First-principles data

## Si (Fd-3m) substitutionally doped with 1.5×10²¹ cm⁻³ Ge (3.12 at.%), periodically repeated neutral dopants, lattice constants fixed at the undoped r2SCAN values
DFT (r2SCAN) results
remark: not checked against measurements
calculated lattice-strain component of ΔE$_g$ upon doping: 0.006 eV

## N-doped diamond (Fd-3m) with [N] = 1.4×10²¹ cm⁻³ (0.781 at.% on C sites), periodically repeated neutral impurity with 3m point symmetry, at the pure host's r2SCAN lattice constants
DFT (r2SCAN) results
remark: not checked against measurements
calculated lattice-strain component of ΔE$_g$ upon doping: -0.005 eV

## lead-doped germanium (Fd-3m) with a substitutional dopant concentration of 6.8×10²⁰ cm⁻³ (1.56 at.%), periodically repeated neutral dopants, lattice constants fixed at the undoped r2SCAN values
DFT (r2SCAN) results
remark: not checked against measurements
calculated lattice-strain component of ΔE$_g$ upon doping: -0.035 eV

## F-43m GaAs host with selenium incorporated at 3.7% of the arsenic lattice positions (8.1×10²⁰ cm⁻³), periodically repeated neutral dopants, lattice constants fixed at the undoped r2SCAN values
DFT (r2SCAN) results
remark: not checked against measurements; rough, as the carriers share unlike valleys
calculated lattice-strain component of ΔE$_g$ upon doping: -0.070 eV

## GaAs (F-43m) with C on 3.7% of the As sites (8.1×10²⁰ cm⁻³), periodic array of neutral dopants, at the undoped r2SCAN lattice
DFT (r2SCAN) results
remark: not checked against measurements
calculated lattice-strain component of ΔE$_g$ upon doping: 0.173 eV

## Ge (Fd-3m) with As on 1.56% of the Ge sites (6.8×10²⁰ cm⁻³), periodic array of neutral dopants, at the undoped r2SCAN lattice
DFT (r2SCAN) results
remark: not checked against measurements; rough, as the carriers share unlike valleys
calculated lattice-strain component of ΔE$_g$ upon doping: -0.019 eV

## tellurium-doped germanium (Fd-3m) with a substitutional dopant concentration of 3.4×10²⁰ cm⁻³ (0.781 at.%), periodically repeated neutral dopants, lattice constants fixed at the undoped r2SCAN values
DFT (r2SCAN) results
remark: not checked against measurements
calculated lattice-strain component of ΔE$_g$ upon doping: -0.029 eV

## carbon-doped germanium (Fd-3m) with a substitutional dopant concentration of 6.8×10²⁰ cm⁻³ (1.56 at.%), periodically repeated neutral dopants, lattice constants fixed at the undoped r2SCAN values
DFT (r2SCAN) results
remark: not checked against measurements
calculated lattice-strain component of ΔE$_g$ upon doping: 0.059 eV